{"formula": "trigonal ordered CdS0.25Se0.5Te0.25", "sg": "P3m1", "case": "P3m1 order with 10% unlike pairs", "xc": "PBEsol", "relative energy taking the P3m1 atomic ordering with 40% unlike-species pairs as zero [meV per atom]": -0.656}